Calculated properties

At the rev-vdW-DF2 level, BN in P-6m2 (+1% (0001) biaxial strain) (remark: doubtful) shows a harmonic average of the effective mass of holes over crystal directions of 0.932 mₑ.